Computed values

Task: estimate the r2SCAN with half a core hole result for an O atom (neighbours Ga at 1.86 Å (which has 4 O), Zn at 1.93 Å (4 O), Zn at 1.95 Å (4 O)) in amorphous oxide of Ga and Zn in the atomic ratio 1:2 (defect-free, melt-quenched sample 4, broadened by 1 eV, energy scale aligned to the experimental peak of ZnO) (remark: not checked against measurements; a learned potential made the glass).
Answer: peak cross-section of the O K-edge absorption (1st of 3 peaks) 1.06 Mb, peak cross-section of the O K-edge absorption (2nd of 3 peaks) 1.08 Mb and peak cross-section of the O K-edge absorption (3rd of 3 peaks) 0.47 Mb